{"formula": "ordered Hf2Sb0.75As0.25", "sg": "#38", "xc": "PET-MAD-S 1.6 (machine-learned potential)", "volume [Å3/atom]": 21.1}
{"formula": "Ga2PdCa5", "sg": "#69", "case": "In dopant on a Ga site, substituted fraction x = 1/8", "xc": "PET-OMAD-S (machine-learned potential)", "substitution energy [eV]": 0.24}
{"formula": "VNbO4", "sg": "C2/m", "case": "(110) surface, 11.0 Å film", "xc": "r2SCAN+D3(BJ)-ATM", "net spin moment [μ_B/atom]": 0.33}
{"formula": "Al3Cu3Ti2", "sg": "#47", "case": "neutral Ti-on-Al antisite defect (site 1 of 3), simulation box of 32 atoms", "xc": "DFT-r2SCAN", "remark": "doubtful: the average over energy may be far from the value at the Fermi level itself, and can even change the other way", "density of states within about 0.4 eV of the Fermi energy [states/eV per atom]": 0.718}
{"formula": "CuGeSiP3", "sg": "#8", "xc": "DFT-PBEsol", "volume [Å3/atom]": 18.3}
{"formula": "CuTa2O6 (copper(II) tantalate)", "sg": "#44", "case": "Ag dopant on a Cu site, substituted fraction x = 1/4", "xc": "DFT-HSE06", "remark": "doubtful: a missing or small moment may come from starting with too little spin, or none", "M_tot per cell [Bohr magnetons]": 2}
{"formula": "SrLaGaO4", "sg": "I4mm", "case": "(100) surface, 9.6 Å film", "xc": "r2SCAN+D3(BJ)-ATM", "E_vac − E_VBM [eV]": 4.66}
{"formula": "Ni7Cu2", "sg": "P-62m", "case": "neutral Ni vacancy (13-fold site), 27-atom cell", "xc": "DFT-PBEsol", "density of states within about 0.4 eV of the Fermi energy [states/eV per atom]": 1.484, "degree of spin polarisation around EF [%]": -56.76, "M_tot per cell [Bohr magnetons]": 10.78, "maximum spin magnetic moment on a single atom [Bohr magnetons]": 0.695}